1. thulium iridium sulfide Tm₇IrS₅ (space group Cmc2₁), neutral sulfur vacancy (V_S): r²SCAN (remark: 4f moments left out) vacancy-induced Δμ_tot 0.00 μ_B
2. barium yttrium telluride BaY₂Te₄ (space group Pnma), neutral tellurium vacancy (V_Te): r2SCAN+rVV10 vacancy-induced Δμ_tot 1.02 μ_B
3. LaVO₄ (lanthanum vanadate) (space group P2₁/c), neutral oxygen vacancy (Vac_O): HSE06 vacancy-induced Δμ_tot 2 μ_B
4. Cd₄TeS₃ (space group I4̄2m), neutral sulfur vacancy (V_S): r2SCAN+rVV10 vacancy-induced Δμ_tot 0.00 μ_B